Calculated properties

When Ru2AgCu5 (P3m1, trigonal) (+3% uniaxial strain along [0001]) is calculated with PET-OMat-S (machine-learned potential), the strain-induced change in total energy is 7.210 meV/atom and the uniaxial stress (tension positive) is 5.753 GPa.
When Al3B4P5As2 (Imm2, orthorhombic) (+1.5% biaxial strain in the (010) plane, other dimensions held) is calculated with DFT-PBEsol, the strain-induced change in total energy is 6.017 meV/atom and the average in-plane stress (σxx + σyy)/2 (tensile > 0) is 4.115 GPa.
We ran DFT-PBEsol on Cd2HfTiO6 (R3, rhombohedral) (-3% uniaxial strain along [0001]) and found that its strain-induced change in total energy is 5.297 meV/atom and its uniaxial stress (tension positive) is -4.333 GPa.
When CoPdNi2Si4 (Pm, monoclinic) (-3% biaxial strain in the (001) plane) is calculated with DFT-r2SCAN (remark: doubtful), the strain-induced change in total energy is 23.66 meV/atom.